DFT results

| crystal | system | theory | remark | result |
|---|---|---|---|---|
| Si<sub>0.5</sub>Ge<sub>0.5</sub>(100)-2×1 with one F saturating the dangling bond of each dimer atom | etch step (*Ge)(*Si)(*SiF)GeF + HF(g) → (*Ge)(*Si)GeF2 + *SiHF (HF breaking the Ge-Si dimer bond), at the Ge initially bonded to F (1.75 Å), Si (2.40 Å), Si (2.47 Å) and Ge (2.44 Å), breaking its 2.47 Å bond, 1.22 nm² cell | r²SCAN+rVV10 | one random arrangement of the alloy | difference in outward supercell dipole between the transition state and the starting surface (TS minus surface) 0.15 e Å; Hirshfeld charge of the reacting Ge in the TS 0.28 e; Hirshfeld charge of the reacting Si in the TS 0.14 e; Hirshfeld charge of the reacting F in the TS -0.09 e; Hirshfeld charge of the reacting H in the TS 0.11 e; outward supercell dipole with surface-bound products minus that of the starting surface 0.07 e Å |
| β-Si3N4(0001) with 6.0 NH2 and 6.0 NH per nm² | etch step (*N)ZrF3 + HF(g) + H2O(g) → *NH + H2O(g) + ZrF4(g) (HF breaking the last Zr-N back bond, with H2O as the proton's relay; once the site has reacted with 2 HF; Zr in place of the reacting Si atom; the site also has a dative bond to *NH2), 1.50 nm² cell | r²SCAN+rVV10 | - | outward dipole difference per cell, μ<sub>final</sub> − μ<sub>initial</sub>, between the surfaces after and before the step, with any gaseous product desorbed 0.66 e Å |
| bare zinc-blende ZnS(110) | etch step HCl(g) → Cl (on 1 Zn) + H (on 1 S), with the surface's Zn-S parted (HCl splitting its H-Cl bond, starting over Zn and S), 1.22 nm² supercell | r²SCAN+rVV10 | - | difference in outward supercell dipole between the transition state and the starting surface (TS minus surface) -0.19 e Å; outward supercell dipole with surface-bound products minus that of the starting surface -0.30 e Å |
| uncovered InAs (110) crystal face | etch step *AsH + HF(g) → F (on 1 In) + *AsH-H (HF splitting its H-F bond; once the site has reacted with 1 HF), 1.57 nm² supercell | r²SCAN+rVV10 | the saddle covers only a later part of the step | difference in outward supercell dipole between the transition state and the starting surface (TS minus surface) 0.02 e Å |
| (2×1) Ge(100) with one hydrogen atom chemisorbed on each atom of the surface dimers | etch step Br2(g) → Br (on a further H) + Br (on the site's own Ge and its neighbour Ge), with the surface's Ge-Ge (the named bond) and Ge-H parted, which frees HBr (the first reaction of Br2 near the Ge-Ge dimer bond of (*Ge)2(*GeH)GeBr), 1.28 nm² supercell | r²SCAN+rVV10 | - | difference in outward supercell dipole between the transition state and the starting surface (TS minus surface) -0.38 e Å; Hirshfeld charge of the reacting Ge in the TS 0.07 e; outward supercell dipole with surface-bound products minus that of the starting surface -0.30 e Å |
| (0001) surface of α-Al<sub>2</sub>O<sub>3</sub>, hydroxylated with 15.3 bridging OH per nm² | reaction O-H* + P(NMe2)3 → O-P(NMe2)2* + HNMe2 (first ligand exchange), 1.37 nm² surface cell | r²SCAN+rVV10 | - | shift in the cell's dipole toward the vacuum after the step and purge of any gaseous product, referenced to the pre-step surface 0.01 e Å |
| a-SiO<sub>2</sub> (4.1 F/nm²) | etch step (*O)SiF3 + CH3F(g) → *OCH3 + SiF4(g) (CH3F breaking the last Si-O back bond; once the site has reacted with 2 HF), Si site, reactant r(Si-F) = 1.56, 1.57, 1.57 Å and r(Si-O) = 1.60 Å, rupture of the 1.60 Å bond, A<sub>cell</sub> = 1.45 nm² | r²SCAN+rVV10 | one patch of a glass that a learned potential made; one site of one small amorphous model; the surface is metastable, as it has a lower form | difference in outward supercell dipole between the transition state and the starting surface (TS minus surface) 0.65 e Å; outward dipole difference per cell, μ<sub>final</sub> − μ<sub>initial</sub>, between the surfaces after and before the step, with any gaseous product desorbed 0.05 e Å |
| clean AlAs(110) | reaction GaCl(g) → GaCl* (adsorption of a growth species), 1.36 nm² cell | r²SCAN+rVV10 | - | change in the cell's outward dipole (with the molecule adsorbed, from the slab before adsorption) 0.08 e Å |